First-principles data

Crystal & Space group & Method & Result \\
\hline
GaBr3 & P21/c & r2SCAN+rVV10 & mean Bader basin volume (Ga) 13.2 Å³; mean Bader basin volume (Br) 37.7 Å³ \\
HfZr3Ir2 & Pmc2_1, no. 26 & r2SCAN meta-GGA & mean Bader basin volume (Hf) 16.0 Å³; mean Bader basin volume (Zr) 15.0 Å³; mean Bader basin volume (Ir) 30.7 Å³ \\
SrMgF4 & Cmc21 & r2SCAN meta-GGA & mean Bader basin volume (Sr) 16.7 Å³; mean Bader basin volume (Mg) 4.4 Å³; mean Bader basin volume (F) 14.6 Å³ \\
Sc2InSn2 & P4/mbm, no. 127 & r2SCAN meta-GGA & mean Bader basin volume (Sc) 13.5 Å³; mean Bader basin volume (In) 28.7 Å³; mean Bader basin volume (Sn) 31.8 Å³ \\
Ni7Si2Sb & I4/mmm, no. 139 & r2SCAN meta-GGA & mean Bader basin volume (Ni) 12.1 Å³; mean Bader basin volume (Si) 10.8 Å³; mean Bader basin volume (Sb) 16.6 Å³ \\
BaPd2Sb2 & I4/mmm, no. 139 & r2SCAN+rVV10 & mean Bader basin volume (Ba) 25.9 Å³; mean Bader basin volume (Pd) 22.4 Å³; mean Bader basin volume (Sb) 25.6 Å³ \\
Sb4O5Cl2 & P2_1/c, no. 14 & r2SCAN+rVV10 & mean Bader basin volume (Sb) 20.1 Å³; mean Bader basin volume (O) 14.6 Å³; mean Bader basin volume (Cl) 29.8 Å³ \\
NaVTe2 & C2/m, no. 12 & r2SCAN+rVV10 & mean Bader basin volume (Na) 9.8 Å³; mean Bader basin volume (V) 12.3 Å³; mean Bader basin volume (Te) 40.6 Å³ \\
ScIr3B3 & P6_3/m, no. 176 & r2SCAN meta-GGA & mean Bader basin volume (Sc) 8.9 Å³; mean Bader basin volume (Ir) 18.8 Å³; mean Bader basin volume (B) 6.6 Å³ \\
Y2Pd4AlGe3 & P-4m2 & r2SCAN meta-GGA & mean Bader basin volume (Y) 15.9 Å³; mean Bader basin volume (Pd) 21.9 Å³; mean Bader basin volume (Al) 8.5 Å³; mean Bader basin volume (Ge) 17.9 Å³ \\
lithium terbium tetraphosphate (LiTbP4O12) & C2/c, no. 15 & r2SCAN meta-GGA & mean Bader basin volume (Li) 3.1 Å³; mean Bader basin volume (Tb) 13.6 Å³; mean Bader basin volume (P) 2.8 Å³; mean Bader basin volume (O) 15.9 Å³ \\
Ca6NiSb2 & P-62m, no. 189 & r2SCAN+rVV10 & mean Bader basin volume (Ca) 17.0 Å³; mean Bader basin volume (Ni) 54.3 Å³; mean Bader basin volume (Sb) 54.0 Å³ \\
LaCoIn2Te & P4/mmm, no. 123 & r2SCAN+rVV10 & mean Bader basin volume (La) 22.9 Å³; mean Bader basin volume (Co) 16.0 Å³; mean Bader basin volume (In) 23.6 Å³; mean Bader basin volume (Te) 39.7 Å³ \\
Ca2YZn3 & P4/mmm, no. 123 & r2SCAN meta-GGA & mean Bader basin volume (Ca) 15.3 Å³; mean Bader basin volume (Y) 17.9 Å³; mean Bader basin volume (Zn) 31.3 Å³ \\
Y4RuAg3 & P4/mmm, no. 123 & r2SCAN meta-GGA & mean Bader basin volume (Y) 16.4 Å³; mean Bader basin volume (Ru) 28.2 Å³; mean Bader basin volume (Ag) 29.2 Å³ \\
CrNiP & Pnma & r2SCAN meta-GGA & mean Bader basin volume (Cr) 9.9 Å³; mean Bader basin volume (Ni) 10.6 Å³; mean Bader basin volume (P) 15.0 Å³ \\
Pt5As & C2/m & r2SCAN meta-GGA & mean Bader basin volume (Pt) 16.2 Å³; mean Bader basin volume (As) 12.1 Å³ \\
Ac2RuO6H & P2_1/c, no. 14 & r2SCAN meta-GGA & mean Bader basin volume (Ac) 22.0 Å³; mean Bader basin volume (Ru) 9.8 Å³; mean Bader basin volume (O) 14.5 Å³; mean Bader basin volume (H) 1.1 Å³ \\
C12H12Cl4N10Zn & P-1, no. 2 & r2SCAN+rVV10 & mean Bader basin volume (Zn) 12.5 Å³; mean Bader basin volume (C) 9.9 Å³; mean Bader basin volume (N) 13.8 Å³; mean Bader basin volume (H) 4.7 Å³; mean Bader basin volume (Cl) 33.6 Å³ \\
NiPdV2O8 & P-3m1, no. 164 & r2SCAN+U & mean Bader basin volume (Ni) 9.0 Å³; mean Bader basin volume (Pd) 11.1 Å³; mean Bader basin volume (V) 8.0 Å³; mean Bader basin volume (O) 14.0 Å³ \\
V2CrRu3 & Cmmm, no. 65 & r2SCAN meta-GGA & mean Bader basin volume (V) 9.2 Å³; mean Bader basin volume (Cr) 10.1 Å³; mean Bader basin volume (Ru) 17.4 Å³ \\
Li6VAt8 & Fm-3m, no. 225 & r2SCAN+rVV10 & mean Bader basin volume (Li) 4.3 Å³; mean Bader basin volume (V) 14.6 Å³; mean Bader basin volume (At) 52.2 Å³ \\
TaNi2Au & I-4m2, no. 119 & r2SCAN meta-GGA & mean Bader basin volume (Ta) 12.9 Å³; mean Bader basin volume (Ni) 11.9 Å³; mean Bader basin volume (Au) 18.2 Å³ \\
HfTaC & Pnma, no. 62 & r2SCAN meta-GGA & mean Bader basin volume (Hf) 15.0 Å³; mean Bader basin volume (Ta) 17.3 Å³; mean Bader basin volume (C) 12.5 Å³ \\